First-principles data

* MgNi4Si6 (I-42m): DFT (r2SCAN) resistivity times mean free path along worst axis 28.7 ×10⁻¹⁶ Ω m²
* orthorhombic ZnAu2Ca (Pnma, #62): DFT (r2SCAN) mean Bader charge (Ca) 1.45 e, mean Bader charge (Au) -0.88 e, mean Bader charge (Zn) 0.30 e
* cubic SnZr3 (Pm-3m, #221): DFT (r2SCAN) states at the Fermi level per eV per atom of its element (Zr 4d) 1.07, states at the Fermi level per eV per atom of its element (Sn 5s) 0.017, states at the Fermi level per eV per atom of its element (Sn 5p) 0.35
* tetragonal BiSn2La4 (I-42d, #122): DFT (r2SCAN) magnetic moment 0.1 μB per atom